Simulation summary

BEEF-vdW on rev-vdW-DF2 geometries gives an ordered monolayer of the thiol C11H24OS (R-SH → RS* + ½ H2, R = 11-hydroxyundecyl) on bare (110)-oriented NiAl surface (remark: this kind of calculation missed its lab check) a grafting density that minimizes the energy per molecule (candidates 3.46 and 4.33) of 3.46 molecules/nm².

DFT-HSE06 gives Cu on Zn's site in MgZnSe2 in P-4m2 (an ordered alloy, with the pure elements as reservoirs) (remark: not checked against measurements) a formation energy with the Fermi level at midgap of 1.54 eV, a q minimizing the formation energy E_f(q) at E_F = E_g/2 above the VBM of -1 e, an energy of formation for net charge +1 with the electron chemical potential at the VBM of 1.97 eV, an energy of formation for net charge 0 with the electron chemical potential at the VBM of 2.00 eV and an energy of formation for net charge -1 with the electron chemical potential at the VBM of 3.01 eV.